Q: What does PET-OMat-S (machine-learned potential) give for rhodium-site cobalt (Co_{Rh}) in V₆RhPt in Pm-3, cubic (1/4 substitution)?
A: The energy of substitution is 0.64 eV.

Q: What does r²SCAN+D3(BJ) give for a sheet of PtPdTe₃S in P3m1, trigonal (layer number N = 1) (remark: doubtful)?
A: The electron work function is 4.31 eV.

Task: estimate the r²SCAN result for Y₂Cu₂Ga(0 1 0) surface in C2/c, monoclinic (10.8 Å thick film).
Answer: electron work function 3.36 eV

Task: estimate the HSE06+D3(BJ) result for Bi₃SbS₂Te₄ in P1, triclinic.
Answer: computed largest energy gap near the Fermi level 0.697 eV and computed highest occupied to lowest unoccupied eigenvalue gap 0.697 eV

Task: estimate the LDA result for a neutral Ge-on-Sn antisite (site 1 of 2) in SnGe3 in R3m (32-atom cell).
Answer: mean density of states in a window of roughly ±0.4 eV centred on EF 0.079 states/eV per atom

Task: estimate the PET-OMAD-S (machine-learned potential) result for neutral nitrogen at an interstitial site (Nᵢ) in Sb₈Te₃ in C2/m, monoclinic (Sb-rich environment, 33 atoms per supercell) (remark: doubtful: it includes the strain energy of another functional's geometry).
Answer: formation enthalpy 2.13 eV

Q: What does LDA give for IrCo₂Ni in P-6m2, hexagonal?
A: The mean density of states in a window of roughly ±0.2 eV centred on EF is 1.387 states/eV per atom, the mean magnitude of the group velocity on the Fermi surface is 2.451 10⁵ m/s, the near-EF spin polarization is -20.48 % and the maximum atom-resolved spin moment is 1.634 μ_B.

Task: estimate the PBEsol result for a neutral Ru-on-Sc antisite in Sc3Ru2In3 in P31m (24-atom cell, from the pure elements).
Answer: formation enthalpy 1.93 eV